Calculated properties

Compound & Space group & Theory & Result \\
\hline
NaSnN & P6_3mc & rev-vdW-DF2 & ρ_calc 4.89 g/cm^3; energy relative to competing phases 4 meV per atom \\
Tl2HgSnSe4 & I-42m & r2SCAN+rVV10 & average volume per atom 28 Å³/atom \\